EuHP$_{4}$O$_{12}$ in P-1, #2 by HSE -> calculated band-gap energy 3.83 eV
lithium cadmium scandium chloride LiCdScCl$_{6}$ in P-31c, #163 by HSE -> calculated band-gap energy 5.21 eV
europium beryllium oxide Eu$_{3}$BeO$_{5}$ in Pnma, #62 by HSE -> calculated band-gap energy 0.53 eV
Ti$_{2}$Te$_{3}$Se in Pm, #6 by r2SCAN+rVV10 -> calculated band-gap energy 0.00 eV
MgGa$_{6}$ intermetallic in P4/mmm, #123 by r²SCAN -> calculated band-gap energy 0.00 eV
cesium rubidium protactinium sulfide CsRb$_{2}$Pa$_{3}$S$_{8}$ in Cm, #8 by HSE -> calculated band-gap energy 0.83 eV
cesium sodium neptunium chloride CsNaNp$_{2}$Cl$_{8}$ in C2/m, #12 by HSE -> calculated band-gap energy 3.57 eV
CrAuGeSe$_{3}$ in Cmcm, #63 by HSE -> calculated band-gap energy 0.83 eV
Rb2Tl2PbBr6 in C2/m by r2SCAN+rVV10 -> calculated band-gap energy 3.25 eV
barium cerium protactinium phosphide Ba$_{2}$CePaP$_{4}$ in P2/m, #10 by HSE -> calculated band-gap energy 0.47 eV
TlCsGeOS$_{2}$ in C2/m, #12 by HSE -> calculated band-gap energy 3.45 eV
La2NiGaSe5 in Cmc21 by HSE -> calculated band-gap energy 0.88 eV
La3AtO7 in Cmcm by HSE -> calculated band-gap energy 2.90 eV
iron oxide Fe$_{38}$O$_{39}$ in P-1, #2 by r2SCAN+U -> calculated band-gap energy 1.15 eV
cesium strontium chloride Cs$_{2}$Sr$_{3}$Cl$_{8}$ in C2/m, #12 by HSE -> calculated band-gap energy 6.52 eV
Li$_{2}$MnVP$_{2}$O$_{8}$ in P2$_{1}$/m, #11 by r2SCAN+U -> calculated band-gap energy 2.86 eV
hafnium zirconium nitride HfZrN$_{2}$ in R-3m, #166 by HSE -> calculated band-gap energy 0.00 eV
EuHBr (europium hydride bromide) in P4/nmm, #129 by HSE -> calculated band-gap energy 2.48 eV
Ba$_{2}$MgO$_{6}$H$_{6}$ in P2$_{1}$/c, #14 by HSE -> calculated band-gap energy 6.48 eV
AuGe$_{13}$Si$_{17}$P in Pm, #6 by r²SCAN -> calculated band-gap energy 0.00 eV
KNaSc2Cl8 in P2/m by HSE -> calculated band-gap energy 4.69 eV
Tl2Cu(SeO3)2 in C2/m by r2SCAN+rVV10 -> calculated band-gap energy 1.24 eV
Ca3Mg2V3O12 in I41/acd by HSE -> calculated band-gap energy 2.07 eV
C$_{2}$PN$_{3}$Cl$_{4}$ in Cmcm, #63 by HSE -> calculated band-gap energy 4.79 eV